HSE06 gives a (110)-oriented V$_{3}$AsN surface (Cmcm) (thickness t = 5.9 Å) (remark: doubtful: it includes the strain energy of another functional's geometry) an E$_{surf}$ of 1.93 J/m2.